DFT results

[SevenNet-l3i5 (machine-learned potential)] Fe₂Pt₂PdNi [Cm, #8], (010) slab, 7.6 Å thick film: surface energy = 1.79 J/m^2